Simulation summary

trigonal Bi2Ge2S5 [P-3m1], n-type carriers / r²SCAN+SOC (remark: The undoped crystal's own electrons and holes change the coefficient by 10 μV/K or more up to 10¹⁹ per cm³ at 600 K and up to 10²⁰ at 900 K, and the second set's often at heavier doping and lower temperature too. Those values, of which some even have their sign reversed, hang on the gap, and on giving electrons and holes the same relaxation time. r2SCAN usually makes a gap too narrow. HSE06 gives these bands a gap of 0.62 eV) / 600 K Seebeck coefficient when doped to 1e+18 carriers per cubic centimeter: -39 μV/K
TiFeCoAl [F-43m], holes / HSE06+SOC / 600 K Seebeck coefficient when doped to 1e+18 carriers per cubic centimeter: 644 μV/K / 600 K Seebeck coefficient when doped to 1e+19 carriers per cubic centimeter: 446 μV/K / 600 K Seebeck coefficient when doped to 1e+20 carriers per cubic centimeter: 254 μV/K / 600 K Seebeck coefficient when doped to 1e+21 carriers per cubic centimeter: 102 μV/K
tetragonal Ag4TeO5 [I4/m], holes / HSE06+SOC / 600 K Seebeck coefficient when doped to 1e+18 carriers per cubic centimeter: 798 μV/K / 600 K Seebeck coefficient when doped to 1e+19 carriers per cubic centimeter: 632 μV/K / 600 K Seebeck coefficient when doped to 1e+20 carriers per cubic centimeter: 435 μV/K / 600 K Seebeck coefficient when doped to 1e+21 carriers per cubic centimeter: 239 μV/K
CaScO(AsO4) [C2/c], holes / HSE06+SOC / 600 K Seebeck coefficient when doped to 1e+18 carriers per cubic centimeter: 796 μV/K / 600 K Seebeck coefficient when doped to 1e+19 carriers per cubic centimeter: 597 μV/K / 600 K Seebeck coefficient when doped to 1e+20 carriers per cubic centimeter: 399 μV/K / 600 K Seebeck coefficient when doped to 1e+21 carriers per cubic centimeter: 204 μV/K
orthorhombic BaLiGe2 [Pnma], n-type carriers / r²SCAN+SOC (remark: The undoped crystal's own electrons and holes change the coefficient by 10 μV/K or more up to 10²¹ per cm³ at 300 K, up to 10²¹ at 600 K and up to 10²¹ at 900 K, and the second set's often at heavier doping and lower temperature too. Those values, of which some even have their sign reversed, hang on the overlap, and on giving electrons and holes the same relaxation time. r2SCAN can close a real gap. HSE06 gives these bands no gap) / 600 K Seebeck coefficient when doped to 1e+20 carriers per cubic centimeter: 3 μV/K
monoclinic PdSO3 [P21/m], holes / HSE06+SOC / 600 K Seebeck coefficient when doped to 1e+18 carriers per cubic centimeter: 693 μV/K / 600 K Seebeck coefficient when doped to 1e+19 carriers per cubic centimeter: 495 μV/K / 600 K Seebeck coefficient when doped to 1e+20 carriers per cubic centimeter: 299 μV/K / 600 K Seebeck coefficient when doped to 1e+21 carriers per cubic centimeter: 127 μV/K
tetragonal TaInSr2O6 [I4/m], n-type carriers / HSE06+SOC / 600 K Seebeck coefficient when doped to 1e+18 carriers per cubic centimeter: -608 μV/K / 600 K Seebeck coefficient when doped to 1e+19 carriers per cubic centimeter: -411 μV/K / 600 K Seebeck coefficient when doped to 1e+20 carriers per cubic centimeter: -224 μV/K / 600 K Seebeck coefficient when doped to 1e+21 carriers per cubic centimeter: -99 μV/K
rhombohedral Bi2Te3 [R-3m], n-type carriers / r²SCAN+SOC (remark: The undoped crystal's own electrons and holes change the coefficient by 10 μV/K or more up to 10¹⁹ per cm³ at 300 K, up to 10¹⁹ at 600 K and up to 10²⁰ at 900 K, and the second set's often at heavier doping and lower temperature too. Those values, of which some even have their sign reversed, hang on the gap, and on giving electrons and holes the same relaxation time. r2SCAN usually makes a gap too narrow. HSE06 gives these bands a gap of 0.09 eV) / 600 K Seebeck coefficient when doped to 1e+18 carriers per cubic centimeter: 9 μV/K
trigonal Mo2WTe4Se2 [P3m1], holes / r²SCAN+SOC (remark: The undoped crystal's own electrons and holes change the coefficient by 10 μV/K or more up to 10¹⁹ per cm³ at 600 K and up to 10²⁰ at 900 K, and the second set's often at heavier doping and lower temperature too. Those values, of which some even have their sign reversed, hang on the gap, and on giving electrons and holes the same relaxation time. r2SCAN usually makes a gap too narrow. HSE06 gives these bands a gap of 0.71 eV) / 600 K Seebeck coefficient when doped to 1e+18 carriers per cubic centimeter: 9 μV/K
inverse perovskite PbYb3O, n-type carriers / HSE06+SOC / 600 K Seebeck coefficient when doped to 1e+18 carriers per cubic centimeter: -35 μV/K / 600 K Seebeck coefficient when doped to 1e+19 carriers per cubic centimeter: -100 μV/K / 600 K Seebeck coefficient when doped to 1e+20 carriers per cubic centimeter: -132 μV/K / 600 K Seebeck coefficient when doped to 1e+21 carriers per cubic centimeter: -25 μV/K
monoclinic Na6Ge2S7 [C2/c], n-type carriers / HSE06+SOC / 600 K Seebeck coefficient when doped to 1e+21 carriers per cubic centimeter: 4 μV/K
hexagonal AuCaP [P63/mmc], holes / HSE06+SOC / 600 K Seebeck coefficient when doped to 1e+18 carriers per cubic centimeter: -74 μV/K / 600 K Seebeck coefficient when doped to 1e+19 carriers per cubic centimeter: -49 μV/K / 600 K Seebeck coefficient when doped to 1e+20 carriers per cubic centimeter: 86 μV/K
hexagonal Ir3ErB2 [P6/mmm], n-type carriers / hybrid DFT (HSE06) / 600 K Seebeck coefficient when doped to 1e+18 carriers per cubic centimeter: -9 μV/K / 600 K Seebeck coefficient when doped to 1e+19 carriers per cubic centimeter: -9 μV/K / 600 K Seebeck coefficient when doped to 1e+20 carriers per cubic centimeter: -9 μV/K / 600 K Seebeck coefficient when doped to 1e+21 carriers per cubic centimeter: -9 μV/K
hexagonal Ge2Sb2Te5, holes / r²SCAN+SOC (remark: The undoped crystal's own electrons and holes change the coefficient by 10 μV/K or more up to 10¹⁹ per cm³ at 300 K, up to 10²⁰ at 600 K and up to 10²⁰ at 900 K, and the second set's often at heavier doping and lower temperature too. Those values, of which some even have their sign reversed, hang on the gap, and on giving electrons and holes the same relaxation time. r2SCAN usually makes a gap too narrow) / 600 K Seebeck coefficient when doped to 1e+18 carriers per cubic centimeter: 16 μV/K / 600 K Seebeck coefficient when doped to 1e+21 carriers per cubic centimeter: 26 μV/K
Ba2YScS5 [Cmc21], electrons / HSE06+SOC / 600 K Seebeck coefficient when doped to 1e+21 carriers per cubic centimeter: -40 μV/K
trigonal ZnS [P3m1], holes / HSE06+SOC / 600 K Seebeck coefficient when doped to 1e+18 carriers per cubic centimeter: 657 μV/K / 600 K Seebeck coefficient when doped to 1e+19 carriers per cubic centimeter: 460 μV/K / 600 K Seebeck coefficient when doped to 1e+20 carriers per cubic centimeter: 269 μV/K / 600 K Seebeck coefficient when doped to 1e+21 carriers per cubic centimeter: 112 μV/K
10H-SiC [P3m1], holes / HSE06+SOC / 600 K Seebeck coefficient when doped to 1e+18 carriers per cubic centimeter: 688 μV/K / 600 K Seebeck coefficient when doped to 1e+19 carriers per cubic centimeter: 490 μV/K / 600 K Seebeck coefficient when doped to 1e+20 carriers per cubic centimeter: 294 μV/K / 600 K Seebeck coefficient when doped to 1e+21 carriers per cubic centimeter: 118 μV/K
CsC2N5 [C2/c], holes / HSE06+SOC (remark: The holes are so heavy that they may hop rather than move in bands, which the calculation assumes) / 600 K Seebeck coefficient when doped to 1e+18 carriers per cubic centimeter: 778 μV/K / 600 K Seebeck coefficient when doped to 1e+19 carriers per cubic centimeter: 579 μV/K / 600 K Seebeck coefficient when doped to 1e+20 carriers per cubic centimeter: 380 μV/K / 600 K Seebeck coefficient when doped to 1e+21 carriers per cubic centimeter: 176 μV/K
cubic Si [Ia-3], holes / HSE06+SOC / 600 K Seebeck coefficient when doped to 1e+18 carriers per cubic centimeter: 7 μV/K / 600 K Seebeck coefficient when doped to 1e+19 carriers per cubic centimeter: 28 μV/K / 600 K Seebeck coefficient when doped to 1e+20 carriers per cubic centimeter: 130 μV/K / 600 K Seebeck coefficient when doped to 1e+21 carriers per cubic centimeter: 53 μV/K
Zn2SiO4 [I-42d], holes / HSE06+SOC (remark: The holes are so heavy that they may hop rather than move in bands, which the calculation assumes) / 600 K Seebeck coefficient when doped to 1e+18 carriers per cubic centimeter: 865 μV/K / 600 K Seebeck coefficient when doped to 1e+19 carriers per cubic centimeter: 667 μV/K / 600 K Seebeck coefficient when doped to 1e+20 carriers per cubic centimeter: 468 μV/K / 600 K Seebeck coefficient when doped to 1e+21 carriers per cubic centimeter: 270 μV/K
rhombohedral Bi2Sb2Te3Se3 [R3m], holes / r²SCAN+SOC (remark: The undoped crystal's own electrons and holes change the coefficient by 10 μV/K or more up to 10¹⁹ per cm³ at 300 K, up to 10²⁰ at 600 K and up to 10²⁰ at 900 K, and the second set's often at heavier doping and lower temperature too. Those values hang on the gap, and on giving electrons and holes the same relaxation time. r2SCAN usually makes a gap too narrow. HSE06 gives these bands a gap of 0.06 eV) / 600 K Seebeck coefficient when doped to 1e+18 carriers per cubic centimeter: 60 μV/K / 600 K Seebeck coefficient when doped to 1e+19 carriers per cubic centimeter: 123 μV/K / 600 K Seebeck coefficient when doped to 1e+21 carriers per cubic centimeter: 60 μV/K
trigonal SnAs4Se7 [P-3m1], holes / r²SCAN+SOC (remark: The undoped crystal's own electrons and holes change the coefficient by 10 μV/K or more up to 10¹⁸ per cm³ at 300 K, up to 10¹⁹ at 600 K and up to 10²⁰ at 900 K, and the second set's often at heavier doping and lower temperature too. Those values, of which some even have their sign reversed, hang on the gap, and on giving electrons and holes the same relaxation time. r2SCAN usually makes a gap too narrow. HSE06 gives these bands a gap of 0.42 eV) / 600 K Seebeck coefficient when doped to 1e+18 carriers per cubic centimeter: -30 μV/K
Sm3AlC [Pm-3m], electrons / hybrid DFT (HSE06) / 600 K Seebeck coefficient when doped to 1e+18 carriers per cubic centimeter: 20 μV/K / 600 K Seebeck coefficient when doped to 1e+19 carriers per cubic centimeter: 18 μV/K / 600 K Seebeck coefficient when doped to 1e+20 carriers per cubic centimeter: -3 μV/K / 600 K Seebeck coefficient when doped to 1e+21 carriers per cubic centimeter: -71 μV/K
triclinic Y2SrSi3O10 [P-1], n-type carriers / r²SCAN+SOC / 600 K Seebeck coefficient when doped to 1e+21 carriers per cubic centimeter: -8 μV/K
AsTe [P-3m1], electrons / r²SCAN+SOC (remark: The undoped crystal's own electrons and holes change the coefficient by 10 μV/K or more up to 10²⁰ per cm³ at 300 K, up to 10²⁰ at 600 K and up to 10²⁰ at 900 K, and the second set's often at heavier doping and lower temperature too. Those values hang on the overlap, and on giving electrons and holes the same relaxation time. r2SCAN can close a real gap) / 600 K Seebeck coefficient when doped to 1e+18 carriers per cubic centimeter: -25 μV/K / 600 K Seebeck coefficient when doped to 1e+19 carriers per cubic centimeter: -34 μV/K
orthorhombic ZrCaO3 [Cmcm], holes / HSE06+SOC / 600 K Seebeck coefficient when doped to 1e+18 carriers per cubic centimeter: 829 μV/K / 600 K Seebeck coefficient when doped to 1e+19 carriers per cubic centimeter: 631 μV/K / 600 K Seebeck coefficient when doped to 1e+20 carriers per cubic centimeter: 434 μV/K / 600 K Seebeck coefficient when doped to 1e+21 carriers per cubic centimeter: 246 μV/K
delta-Sb2Te, holes / r²SCAN+SOC (remark: The undoped crystal's own electrons and holes change the coefficient by 10 μV/K or more up to 10¹⁹ per cm³ at 300 K, up to 10²⁰ at 600 K and up to 10²⁰ at 900 K, and the second set's often at heavier doping and lower temperature too. Those values, of which some even have their sign reversed, hang on the gap, and on giving electrons and holes the same relaxation time. r2SCAN can close a real gap) / 600 K Seebeck coefficient when doped to 1e+18 carriers per cubic centimeter: 8 μV/K / 600 K Seebeck coefficient when doped to 1e+19 carriers per cubic centimeter: 29 μV/K / 600 K Seebeck coefficient when doped to 1e+21 carriers per cubic centimeter: 41 μV/K
monoclinic Mg2Sr2As3 [C2/m], n-type carriers / HSE06+SOC / 600 K Seebeck coefficient when doped to 1e+21 carriers per cubic centimeter: -22 μV/K
rhombohedral K3B6O10Cl [R3m], holes / HSE06+SOC (remark: The holes are so heavy that they may hop rather than move in bands, which the calculation assumes) / 600 K Seebeck coefficient when doped to 1e+18 carriers per cubic centimeter: 848 μV/K / 600 K Seebeck coefficient when doped to 1e+19 carriers per cubic centimeter: 649 μV/K / 600 K Seebeck coefficient when doped to 1e+20 carriers per cubic centimeter: 451 μV/K / 600 K Seebeck coefficient when doped to 1e+21 carriers per cubic centimeter: 254 μV/K
orthorhombic LaTe3 [Cmcm], n-type carriers / HSE06+SOC / 600 K Seebeck coefficient when doped to 1e+18 carriers per cubic centimeter: 0 μV/K / 600 K Seebeck coefficient when doped to 1e+19 carriers per cubic centimeter: 0 μV/K / 600 K Seebeck coefficient when doped to 1e+20 carriers per cubic centimeter: 0 μV/K / 600 K Seebeck coefficient when doped to 1e+21 carriers per cubic centimeter: 0 μV/K
monoclinic AsTeSe3 [P21/m], holes / HSE06+SOC / 600 K Seebeck coefficient when doped to 1e+18 carriers per cubic centimeter: 5 μV/K / 600 K Seebeck coefficient when doped to 1e+20 carriers per cubic centimeter: 4 μV/K
rhombohedral NiO2 [R-3m], holes / HSE06+SOC / 600 K Seebeck coefficient when doped to 1e+18 carriers per cubic centimeter: 805 μV/K / 600 K Seebeck coefficient when doped to 1e+19 carriers per cubic centimeter: 607 μV/K / 600 K Seebeck coefficient when doped to 1e+20 carriers per cubic centimeter: 408 μV/K / 600 K Seebeck coefficient when doped to 1e+21 carriers per cubic centimeter: 211 μV/K